formula  symmetry  system  method  remark  result
rhombohedral Ce₂Li₃Ag  R-3m  -  DFT (PBEsol)  -  density of electronic states g(E) within roughly 0.2 eV on either side of the Fermi level 2.552 states/eV per atom; degree of spin polarisation around EF 45.62 %; maximum atom-resolved spin moment 0.837 μ_B
TlGaSeTe  P4mm  at 6 GPa  DFT (PBEsol)  -  density of electronic states g(E) within roughly 0.2 eV on either side of the Fermi level 0.394 states/eV per atom; mean carrier speed at the Fermi energy 8.558 10⁵ m/s
cubic Mo₂Ir  Fm-3m  on the lattice of Mo2Co  WC  -  density of electronic states g(E) within roughly 0.2 eV on either side of the Fermi level 0.773 states/eV per atom; mean carrier speed at the Fermi energy 4.730 10⁵ m/s
cubic LiMg₂Zn  Fm-3m  -  PBE+D3  -  density of electronic states g(E) within roughly 0.2 eV on either side of the Fermi level 0.256 states/eV per atom; mean carrier speed at the Fermi energy 10.84 10⁵ m/s
orthorhombic Ti₅FeSn₂  Amm2  at 15 GPa  rVV10  -  density of electronic states g(E) within roughly 0.2 eV on either side of the Fermi level 0.980 states/eV per atom; degree of spin polarisation around EF 18.99 %; maximum atom-resolved spin moment 1.080 μ_B
Ti2NiSi  I-4m2  -  revPBE  -  density of electronic states g(E) within roughly 0.2 eV on either side of the Fermi level 0.955 states/eV per atom; mean carrier speed at the Fermi energy 2.144 10⁵ m/s
orthorhombic ScTaAl₂  Pmn2₁  -2% biaxial strain in the (001) plane  DFT (PBEsol)  -  density of electronic states g(E) within roughly 0.2 eV on either side of the Fermi level 0.668 states/eV per atom; strain energy 8.100 meV atom⁻¹; mean in-plane stress σ∥ (positive = tensile) -3.479 GPa
Li2AgP  P63/mmc  at 3 GPa  r2SCAN meta-GGA  -  density of electronic states g(E) within roughly 0.2 eV on either side of the Fermi level 0.063 states/eV per atom
TaTe₂  -  sheet, on the lattice of PtTe2  r2SCAN meta-GGA  -  density of electronic states g(E) within roughly 0.2 eV on either side of the Fermi level 0.777 states/eV per atom
hexagonal W₂MoN₃  P-6m2  -  DFT (PBE)  -  density of electronic states g(E) within roughly 0.2 eV on either side of the Fermi level 0.548 states/eV per atom; VRH shear modulus G 145.8 GPa; Young's modulus (Voigt–Reuss–Hill average) 384.1 GPa; elastic constant C11 631.1 GPa; elastic constant C12 189.9 GPa; elastic constant C13 219.4 GPa
MnCoNi6  P4/mmm  -  DFT-LDA  -  density of electronic states g(E) within roughly 0.2 eV on either side of the Fermi level 1.271 states/eV per atom; degree of spin polarisation around EF -54.80 %; maximum atom-resolved spin moment 3.022 μ_B
hexagonal BaVSe₃  P6₃/mmc  spins alternating (0001) planes  WC  -  density of electronic states g(E) within roughly 0.2 eV on either side of the Fermi level 0.940 states/eV per atom; maximum atom-resolved spin moment 0.999 μ_B
orthorhombic PtPdGe₂  Pmc2₁  +1% uniaxial strain along [001]  DFT (PBE)  -  density of electronic states g(E) within roughly 0.2 eV on either side of the Fermi level 0.274 states/eV per atom
hexagonal Sn  P6₃/mmc  -  DFT-LDA  doubtful  density of electronic states g(E) within roughly 0.2 eV on either side of the Fermi level 0.056 states/eV per atom
orthorhombic Fe₃CoB₂  Fmm2  -  DFT (PBEsol)  -  density of electronic states g(E) within roughly 0.2 eV on either side of the Fermi level 0.722 states/eV per atom; degree of spin polarisation around EF 1.70 %; maximum atom-resolved spin moment 1.724 μ_B
rhombohedral Co₂NF  R3m  -  rev-vdW-DF2  -  density of electronic states g(E) within roughly 0.2 eV on either side of the Fermi level 0.471 states/eV per atom; mean carrier speed at the Fermi energy 2.165 10⁵ m/s; degree of spin polarisation around EF -1.68 %; maximum atom-resolved spin moment 1.874 μ_B
Ru3Ir5  Amm2  -  DFT (PBEsol)  doubtful: the k-mesh, or the interpolation on it, may be too coarse  density of electronic states g(E) within roughly 0.2 eV on either side of the Fermi level 0.945 states/eV per atom
A15 V₃Pb  -  +1.6% uniaxial strain along [111], other dimensions held  LDA (VWN)  -  density of electronic states g(E) within roughly 0.2 eV on either side of the Fermi level 1.415 states/eV per atom
orthorhombic NbRh  Pmma  +2% uniaxial strain along [010], other dimensions held  r2SCAN meta-GGA  -  density of electronic states g(E) within roughly 0.2 eV on either side of the Fermi level 1.010 states/eV per atom; mean carrier speed at the Fermi energy 3.982 10⁵ m/s; strain energy 7.015 meV atom⁻¹; uniaxial stress σ (positive in tension) 7.237 GPa
trigonal Si₂CGe  P3m1  -3.6% uniaxial strain along [0001], other dimensions held  LDA (VWN)  -  density of electronic states g(E) within roughly 0.2 eV on either side of the Fermi level 0.201 states/eV per atom; mean carrier speed at the Fermi energy 4.675 10⁵ m/s
tetragonal LaYTi₂O₆  P4/mmm  on the lattice of LaYAl2O6  DFT (PBE)  -  density of electronic states g(E) within roughly 0.2 eV on either side of the Fermi level 0.357 states/eV per atom
Cu2CdSnO4  I4mm  at 15 GPa  rev-vdW-DF2  -  density of electronic states g(E) within roughly 0.2 eV on either side of the Fermi level 0.384 states/eV per atom
trigonal Fe₃CoPd₂  P3m1  -  DFT (PBEsol)  doubtful: the run may have ended in a false, metastable or unconverged electronic or spin state  density of electronic states g(E) within roughly 0.2 eV on either side of the Fermi level 1.616 states/eV per atom; degree of spin polarisation around EF -9.69 %; maximum atom-resolved spin moment 2.743 μ_B
Cu2PdH2  I4/mmm  -  DFT (PBEsol)  -  density of electronic states g(E) within roughly 0.2 eV on either side of the Fermi level 0.233 states/eV per atom; Drude ħω_p (rms average over x, y and z) 5.576 eV; bare in-plane plasma frequency ωp,ab 5.708 eV; Drude plasma energy ħω_p along the c axis 5.302 eV; directionally averaged resistivity–mean free path product 11.28 10⁻¹⁶ Ω m²; ρ0λ within the basal plane 9.601 10⁻¹⁶ Ω m²
TaWS2Se2  P3m1  +1.5% biaxial strain in the (0001) plane, other dimensions held  vdW-DF-C09  doubtful: the average over energy may be far from the value at the Fermi level itself, and can even change the other way  density of electronic states g(E) within roughly 0.2 eV on either side of the Fermi level 0.453 states/eV per atom
trigonal ZrSnS₃Se  P3m1  on the lattice of VSnS3Se  DFT (PBE)  -  density of electronic states g(E) within roughly 0.2 eV on either side of the Fermi level 0.086 states/eV per atom
monoclinic NbWS₄  Cm  -2.4% biaxial strain in the (100) plane  DFT (PBEsol)  -  density of electronic states g(E) within roughly 0.2 eV on either side of the Fermi level 0.476 states/eV per atom
CsCl-type CuZr  -  +2% biaxial strain in the (111) plane  r2SCAN meta-GGA  -  density of electronic states g(E) within roughly 0.2 eV on either side of the Fermi level 1.389 states/eV per atom; mean carrier speed at the Fermi energy 2.883 10⁵ m/s
rhombohedral CdSnPBi  R3m  -  DFT (PBEsol)  doubtful  density of electronic states g(E) within roughly 0.2 eV on either side of the Fermi level 0.059 states/eV per atom
β-Nb₂N  -  -  DFT (PBE)  doubtful  density of electronic states g(E) within roughly 0.2 eV on either side of the Fermi level 0.401 states/eV per atom
α-WB  I4₁/amd  -1.6% biaxial strain in the (001) plane  r2SCAN meta-GGA  -  density of electronic states g(E) within roughly 0.2 eV on either side of the Fermi level 0.285 states/eV per atom; strain energy 10.72 meV atom⁻¹; mean in-plane stress σ∥ (positive = tensile) -10.31 GPa
auricupride (AuCu₃)  -  +1.6% biaxial strain in the (001) plane, other dimensions held  BLYP  -  density of electronic states g(E) within roughly 0.2 eV on either side of the Fermi level 0.298 states/eV per atom; strain energy 5.768 meV atom⁻¹; mean in-plane stress σ∥ (positive = tensile) 3.894 GPa